Calculations on Cu2Mn2TeO6 in C2/m with DFT (PBEsol) (remark: not the ground state) yield a volume of 13.7 Å³/atom.
Calculations on Ga6Se5S in P3m1 with rev-vdW-DF2 yield a volume of 24.4 Å³/atom.